compound, space group, system, functional, unit-cell parameter a [Å], c [Å], mean distance between the dopant and its 4 nearest neighbours [Å], lattice volume change on a per-atom basis [%]
MgGeAs2, I-42d, "Ni substituting for Ge, 1 in 8", r2SCAN, 5.968, 10.93, 2.285, -1.372